Calculated properties

| Crystal | Symmetry | System | Method | Nitrogen-14 hyperfine interaction tensor eigenvalue closest to zero [MHz] | ¹⁴N HFC principal value Aii (second largest in magnitude) [MHz] | Largest-magnitude principal value of the ¹⁴N hyperfine tensor [MHz] | Core polarisation term of the ¹⁴N isotropic HFCC [MHz] |
|---|---|---|---|---|---|---|---|
| β-trisilicon tetranitride | - | vacancy-O pair (V_Si–O_i), charge -3, spin 1/2, about Cs symmetry, nucleus: N with 1 O at 1.33 Å and 2 Si at 1.75 Å, 1.33 Å from the atom with the most spin | hybrid DFT (HSE06) | 7.62 | 7.67 | 51.8 | -13.6 |
| wurtzite AlN | P63mc | interstitial N, charge +1, spin 1, about Cs symmetry, nucleus: N with 1 N at 1.27 Å and 2 Al at 1.90 to 1.92 Å, part of the defect and with the most spin, mean of 2 alike | hybrid DFT (HSE06) | 8.31 | -13.3 | 35.6 | -22.7 |
| wurtzite GaN | P63mc | F on N's site next to a vacancy of Ga, charge 0, spin 1/2, about C1 symmetry, nucleus: N with 3 Ga at 1.92 to 1.93 Å, with the most spin | hybrid DFT (HSE06) | -0.97 | -1.03 | 114 | -39.2 |